Calculated properties

[rev-vdW-DF2] otherwise H-covered Si(001)-2×1, with its top layer of Ge, band of the symmetric B-H stretch of BH2 bonded to two Ge (one mode per cell) at the reacting site after the step B2H6(g) → BH3* + BH3(g) (at the two atoms of one dimer (bare Ge and bare Ge)), 2.4 nm² cell (remark: the product may have lower forms): vibrational frequency in the harmonic approximation = 2471 cm-1
[rev-vdW-DF2] α-cristobalite SiO2(101) with a single-silanol density of 4.9 nm⁻², band of the rock of NH2 bonded to Mo (one mode per cell) at the reacting site after the step O-MoCl4* + NH3 → O-MoCl3(NH2)* + HCl (earlier: MoCl5 binds at O-H and loses Cl as HCl), 1.6 nm² surface cell (remark: such values missed their lab check in r2SCAN+rVV10; the product may have lower forms): vibrational frequency in the harmonic approximation = 730 cm-1